Simulation summary

At the rVV10 level, S3Sb (space group #63) shows an electronic DOS in a window of about ±0.2 eV centered on the Fermi energy of 0.570 states/eV per atom.